{"formula": "single scandium atom adsorbed on the aluminum-terminated (100) face of ScAl in the CsCl structure", "case": "bulk-truncated surface, most stable termination", "xc": "DFT (PBEsol)", "remark": "the same calculation in r2SCAN missed its lab check on pure metals' adatoms; its lowest form is Sc on Al's site plus Al adatom", "migration energy [eV]": 0.76, "Ea of diffusion, formation energy included, stoichiometric crystal at 300 °C [eV]": 1.61, "saddle-point energy relative to the unreconstructed defect [eV]": 0.74}
{"formula": "α-germanium monotelluride", "sg": "R3m", "case": "point defect Au_i", "xc": "HSE06 + a hydrogenic model with r2SCAN's band mass", "remark": "a lower state may be missing; spin-orbit coupling matters here, and is left out; less sure for a partly filled d or f shell; this method missed its lab check", "transition level ε(+/0) measured from the VBM [eV]": 0.73, "transition level ε(+/0) measured down from the CBM [eV]": 0.00}
{"formula": "amorphous InGaZnO4", "case": "Ga atom (bonded to 5 O; 3.39 Å from the defect) at an O vacancy holding two H (charge 0; as two H on metals; the missing O was bonded to 1 In, 1 Ga and 1 Zn; nearest metals Ga at 1.9 Å, Zn at 2.3 Å, In at 2.5 Å, Ga at 2.8 Å and Ga at 3.1 Å)", "xc": "LAK on r2SCAN geometries", "remark": "such values missed their lab check; a learned potential made the glass; includes a lasting rearrangement of the glass", "⁷¹Ga C_Q [MHz]": -18.2}
{"formula": "clean NiSi(010) (Pnma setting, b the shortest axis)", "case": "Cl atom (in Cl3MoO; bonded to Mo) of reacted MoOCl4 (split into Cl3MoO (on Ni and Si) and Cl (on Si)), 0.89 nm⁻² coverage", "xc": "r2SCAN on r2SCAN+rVV10 geometries", "remark": "the thin slab distorts; the surface is metastable, as it has a lower form; other products may be lower", "ground-state QTAIM charge of Cl [e]": -0.46, "atoms-in-molecules (AIM) charge on Cl with the core vacancy present and its charge counted [e]": 0.03, "core-hole-induced increase in the adsorbate's Bader electron count (overestimates CT)": 0.83}
{"formula": "clean amorphous Al2O3", "case": "surface Al atom (bonded to 3 O, and to Cl of the adsorbate; 0.1 Å below the adsorbate-free surface's top heavy atom) beside reacted HCl (split into Cl (on Al) and H (on O)), 0.90 nm⁻² coverage", "xc": "HSE06 ΔSCF on r2SCAN+rVV10 geometries", "remark": "its lab check passed, but had no case like this; one small patch, and a learned potential made the glass; other products may be lower", "Al 2p3/2 binding energy shift relative to the substrate peak [eV]": -0.07}
{"formula": "Pd/1T-HfSe2 monolayer with one upper-face Se monovacancy (one Pd atom, no substrate)", "case": "where the adatom comes to rest after approaching the upper face", "xc": "r2SCAN+rVV10", "Bader effective charge of Pd, positive for electron loss [e]": -0.84, "μ_Pd (Hirshfeld) [μ_B]": 0.00, "total magnetic moment [μ_B]": 0, "nearest-neighbour Pd–Hf distance [Å]": 2.65}
{"formula": "clean Au(111)", "case": "ordered monolayer of the alkyne C10H18 (R-C≡CH → RCC* + ½ H2, R = octyl), 5.49 molecules/nm², 2 per cell", "xc": "rev-vdW-DF2", "remark": "this kind of calculation missed its lab check; such tilts were far too large; without the herringbone reconstruction", "average inclination of the tails to the substrate normal [deg]": 17.5}
{"formula": "the gas-phase dissociative ionization e⁻ + Pd(allyl)F → Pd(allyl)⁺ + F + 2 e⁻", "xc": "CCSD(T)//ωB97X-D3(BJ)", "remark": "not checked against measurements", "thermodynamic energy threshold E_thr at 0 K [eV]": 10.87}
{"formula": "vacuum-separated Hf0.5Zr0.5O2 (100) slab containing 8 cation planes and constructed from the non-centrosymmetric orthorhombic structure (space group Pca2_1)", "case": "Ps along c, interleaved Hf and Zr atomic layers, double-sided H2O adsorption, 2 per side per 26 Å² cell", "xc": "r2SCAN+rVV10", "remark": "not checked against measurements", "average bond length of 2-fold coordinated O at the negative polar surface [Å]": 2.01, "mean Bader charge qB of oxygen with 2 cation neighbours at the negatively polarised face [e]": -1.26, "average bond length of 3-fold coordinated O at the negative polar surface [Å]": 2.13, "mean Bader charge qB of oxygen with 3 cation neighbours at the negatively polarised face [e]": -1.34, "mean distance from OH to its 2 neighboring cations at the surface with negative polarization charge [Å]": 2.20, "average QTAIM charge of OH with 2 cation neighbors at the surface with negative polarization charge [e]": -0.70}
{"formula": "the gas-phase dissociation HfCp(OMe)3 → HfCp(OMe)2 + OCH3", "xc": "ωB97M-V//ωB97X-D3(BJ)", "remark": "not checked against measurements", "0 K bond dissociation energy [eV]": 4.85}
{"formula": "tetragonal (P42/nmc) HfO2:Ca with Ca at a cation-site fraction of 6.25% and compensating V_O at an O-site fraction of 3.12%", "case": "fully relaxed Hf30Ca2O62 supercell, one special quasi-random structure", "xc": "DFT-LDA", "remark": "not checked against measurements; the tetragonal cell is distorted, and is tetragonal only on average", "pseudocubic short-axis length [Å]": 5.042, "intermediate pseudocubic lattice parameter [Å]": 5.044, "long-axis lattice parameter of the pseudocubic cell [Å]": 5.078}
{"formula": "the reaction CH3C* + O* → CH2C* + OH* on Mo(321)", "xc": "rev-vdW-DF2", "C–H distance in the transition state, breaking bond [Å]": 1.54, "hydrogen-oxygen distance in the activated complex (bond being formed) [Å]": 1.24, "TS imaginary mode frequency with a frozen slab (absolute value) [cm-1]": 1416, "Q_ads^TS (Bader, net) [e]": -1.88, "ZPE correction to the forward barrier [eV]": -0.12}
{"formula": "perovskite SrTiO3 with 1 Y and 1 Nb both substituting for Ti per 8 formula units", "case": "most stable configuration found, fully relaxed, P1 symmetry, pseudocubic a ≤ b ≤ c", "xc": "PBEsol on r2SCAN+rVV10 geometries", "remark": "this method missed its lab check", "high-frequency dielectric constant along a": 5.35, "clamped-ion permittivity along the b axis": 5.47, "optical-frequency dielectric constant for E ∥ c": 5.46}
{"formula": "dissociative electron attachment to gas-phase SiF(NH2) yielding F⁻ and Si(NH2)", "xc": "B2GP-PLYP-D3(BJ)//ωB97X-D3(BJ)", "remark": "not checked against measurements", "thermodynamic energy threshold E_thr at 0 K [eV]": 2.92}
{"formula": "transition state of the gas-phase reaction CoCp2 + Si(NH2)4 → Co(NHSi(NH2)3)Cp + CpH", "case": "doublet path; second reactant: a molecular model of an amino group; surface modeled: silicon nitride", "xc": "ωB97X-D3(BJ)", "remark": "another of the model's groups binds in the highest saddle, which may lie too low", "length of the forming H–C bond [Å]": 1.35, "Mayer's bond order for the nascent hydrogen-carbon bond": 0.58}
{"formula": "supported Rh_4 cluster on θ-TaN(0001) terminated by a complete NH layer at the next N positions", "case": "most stable configuration found, no reaction with the surface", "xc": "DFT (PBEsol)", "remark": "the same calculation in r2SCAN+rVV10 missed its lab check; rests on an intact structure that is metastable against reacting with the surface; an idealized termination", "binding energy per atom relative to isolated adatoms (positive = bound) [eV]": 1.10, "reaction energy for cluster(N) → cluster(N−1) + isolated adatom, all adsorbed [eV]": 1.98, "formation energy per metal atom (reference: bulk metal) [eV]": 2.91, "E_bind per atom, free-atom reference (positive = stable) [eV]": 3.76, "fragmentation energy into adsorbed clusters of 2 and 2 atoms [eV]": 3.14}